{"compound": "orthorhombic Ru6 Ti5 W1", "space_group": "Cmmm, No. 65", "method": "PBEsol", "elastic Debye temperature θD [K]": 458.4}
{"compound": "tetragonal Co2 Ni3", "space_group": "I4/mmm, No. 139", "method": "MN15-L", "net spin moment [μB/atom]": 1.21}
{"compound": "Mo4Pd5Pt3", "space_group": "C2", "method": "EAM (force field)", "mean atomic volume [Å^3/atom]": 15.6}
{"compound": "trigonal S2 Sn3 Te4", "space_group": "P3m1, No. 156", "method": "r²SCAN+D3(BJ)", "formation energy from the elements [eV atom⁻¹]": -0.21}